Calculated properties

Calculations on an O-site vacancy paired with Hf-site Zr in monoclinic hafnium dioxide in P21/c (charge -1, spin 1/2, on the O site with 4 Hf at a mean 2.20 Å, about C1 symmetry, nucleus: Hf with 6 O at 2.02 to 2.28 Å, 3.28 Å from the atom with the most spin) with PBEsol on HSE06 geometries (remark: hardly checked against measurements for such a metal; the orbital term is left out, and may be large; the isotropic part lacks core polarization) yield an A_iso(¹⁷⁷Hf) of 2.21 MHz and a ¹⁷⁷Hf anisotropic hyperfine parameter b (A∥ = a + 2b) of -2.49 MHz.